Computed values

1. CdPb4STe4 (No. 12), neutral vacant lead site (VPb) (next to 6 Te), cell size N_atoms = 30: PBEsol (remark: doubtful: the moment doesn't fit the electron count, so bands are partly filled on this k-mesh) net spin moment of the cell 0.826 μB, largest spin moment on one atom 0.058 μB
2. NaH4AsO5 (P21/m), Mo substituting for As, 1 in 4: r2SCAN+D3(BJ) net spin moment of the cell 1 μB, largest spin moment on one atom 0.476 μB
3. tetragonal ZrOS (P4/nmm), neutral Zr vacancy, 24-atom cell: MS-B86bl (remark: doubtful: the moment doesn't fit the electron count, so bands are partly filled on this k-mesh) net spin moment of the cell 0.855 μB, largest spin moment on one atom 0.066 μB
4. MoWSe3Te (No. 164), bismuth-for-tellurium substitution (BiTe), 1/8 substitution: vdW-DF-cx (remark: doubtful: the moment doesn't fit the electron count, so bands are partly filled on this k-mesh) net spin moment of the cell 0.616 μB, largest spin moment on one atom 0.069 μB
5. Ca2SiS4 (No. 70), sodium-for-calcium substitution (NaCa), 1/8 substitution: r²SCAN (remark: doubtful: the moment doesn't fit the electron count, so bands are partly filled on this k-mesh) net spin moment of the cell 0.530 μB, largest spin moment on one atom 0.093 μB
6. CdCN2 (R-3m), V substituting for Cd, 25% V: HLE16 net spin moment of the cell 3 μB, largest spin moment on one atom 2.900 μB
7. TlAgGeF6 (No. 216), boron-for-germanium substitution (BGe), 1/4 substitution: PBEsol (remark: doubtful) net spin moment of the cell 0.315 μB, largest spin moment on one atom 0.072 μB
8. M-type LuTaO4 (C2/c), Li substituting for Ta, 1 in 4: PBEsol net spin moment of the cell 4 μB, largest spin moment on one atom 0.875 μB
9. InAg2NaCl6 (No. 146), cadmium-for-indium substitution (CdIn), 1/4 substitution: LDA (remark: doubtful) net spin moment of the cell 0.000 μB, largest spin moment on one atom 0.000 μB
10. Cs5CuO2Te (P4/mmm), Cd substituting for Cu, 1 in 4: r2SCAN+D3(BJ)-ATM (remark: doubtful: the moment doesn't fit the electron count, so bands are partly filled on this k-mesh) net spin moment of the cell 0.754 μB, largest spin moment on one atom 0.011 μB
11. moissanite-6H (SiC), chromium-for-silicon substitution (CrSi) (site 3 of 3), 1/24 substitution: optB88-vdW net spin moment of the cell 2.003 μB, largest spin moment on one atom 1.909 μB
12. palmierite-type Nb2Ba3O8 (No. 166), hafnium-for-niobium substitution (HfNb), 1/4 substitution: r²SCAN net spin moment of the cell 1 μB, largest spin moment on one atom 0.250 μB